Task: estimate the ωB97X-D3(BJ) result for gaseous SeH(NHtBu)⁻ (doublet, in loosely held pieces, anion of: (tert-butylamido)hydridoselenium).
Answer: Hirshfeld charge on the Se atom -0.73 e and Hirshfeld spin population on the Se atom 0.00